## Ag3 As1 S4 (Pmn2_1), germanium at the arsenic position, 1 out of 4
DFT (r2SCAN) results
lattice constant a: 7.799 Å
lattice constant b: 6.979 Å
lattice constant c: 6.622 Å
mean distance from the doped site to its 4 nearest neighbours: 2.225 Å
change in volume per atom: -0.366 %

## YMn2Si (R3m), (11-20) surface, 11.5 Å film
vdW-DF2 results
density of states within about 0.2 eV of the Fermi level: 0.859 states/eV per atom
spin polarisation near the Fermi level: 3.37 %
largest spin moment on one atom: 1.719 μB

## Hf5Si3 (hafnium silicide) (P6_3/mcm), magnesium at the hafnium position (15-fold site), 1 out of 20
DFT-PBEsol results
density of states within about 0.4 eV of the Fermi level: 0.477 states/eV per atom

## NiAs-type MgTe (P63/mmc), Bi substituting for Mg, 1 in 24
mBJ results
calculated widest gap near the Fermi level: 1.741 eV
calculated gap between filled and empty levels: 0.000 eV
measured: undoped MgTe (phase not stated): band gap 3.5 eV (approximate)